DFT results

Compound & System & Theory & Remark & Shortest lattice parameter of the pseudocubic cell [Å] & Length of the middle pseudocubic axis [Å] & Longest pseudocubic lattice constant [Å] \\
\hline
Hf$_{0.25}$Zr$_{0.75}$O$_{2}$ with the monoclinic P21/c structure, Sr acceptors on 3.12% of the cation sublattice, O-site vacancies (1.56%) providing charge compensation & relaxed lattice parameters and positions (zero stress), one Zr$_{24}$Hf$_{7}$SrO$_{63}$ SQS, no configurational averaging & LDA & not checked against measurements & 5.087 & 5.185 & 5.246 \\
tetragonal P42/nmc HfO$_{2}$ with Lu substituting 6.25% of the cation sites and charge-compensating vacancies on 1.56% of the O sites & relaxed lattice parameters and positions (zero stress), one Hf$_{30}$Lu$_{2}$O$_{63}$ SQS, no configurational averaging & LDA & not checked against measurements & 5.014 & 5.020 & 5.080 \\
tetragonal Hf$_{0.5}$Zr$_{0.5}$O$_{2}$ in P42/nmc with La at 12.5% and Ge at 6.25% of the cation sites and O vacancies at 3.12% of the O sites for charge neutrality & relaxed lattice parameters and positions (zero stress), one Hf$_{13}$Zr$_{13}$La$_{4}$Ge$_{2}$O$_{62}$ SQS, no configurational averaging & PBEsol & not checked against measurements; the tetragonal cell is distorted, and is tetragonal only on average & 5.117 & 5.164 & 5.195 \\
antipolar orthorhombic (Pbca) HfO$_{2}$ co-doped with 3.12 cat.% Sc and 3.12 cat.% Ta & relaxed lattice parameters and positions (zero stress), one Hf$_{30}$ScTaO$_{64}$ SQS, no configurational averaging & LDA & not checked against measurements & 4.943 & 4.997 & 5.172 \\